Simulation summary

Formula & Space group & System & Theory & Remark & Calculated band gap [eV] & experiment \\
\hline
MgO2Zn & No. 156 & -3.6% isotropic strain within the (0001) plane & HSE06@PBE & - & 3.10 & Mg0.5Zn0.5O (alloy): band gap 4.5 eV (film) \\
GeRu4Si3 & No. 146 & with the lattice vectors of Co4GeSi3 & DFT-PBEsol & doubtful: the gap is so narrow that the bands may be crossed or inverted & 0.13 & - \\